SrMgZn2Si2 (C2/m) by DFT (PBEsol) => cell parameter along the c axis 7.659 angstrom, ρ<sub>calc</sub> 4.239 g/cm^3, mean distance to the closest neighbouring atom 2.632 angstrom, mean Zn–neighbor distance (3 nearest neighbors) 2.440 angstrom
chalcopyrite copper aluminium ditelluride, P incorporated on the Cu sublattice, 1 out of 8 by r2SCAN meta-GGA => cell parameter along the c axis 12.24 angstrom, average of the 4 shortest interatomic distances from the doping site 2.721 angstrom, ΔV<sub>atom</sub>/V<sub>atom</sub> 1.054 %
Te<sub>4</sub>O<sub>9</sub> (R-3) by r2SCAN+rVV10 (remark: doubtful: two programs disagree under rev-vdW-DF2) => cell parameter along the c axis 14.43 angstrom [expt.: a = 9.32, c = 14.486 Å (single crystal, X-ray diffraction)]
CoNiCu<sub>2</sub> (P3m1), Ga incorporated on the Ni sublattice (next to 3 Co, 3 Cu and 6 Ni), x_Ga = 25% by r2SCAN meta-GGA (remark: doubtful) => cell parameter along the c axis 16.41 angstrom